Calculated properties

| Formula | Space group | Method | States at the Fermi level [per eV per atom] |
|---|---|---|---|
| Zr3RhPd2 | Cmmm | DFT-r2SCAN | 0.98 |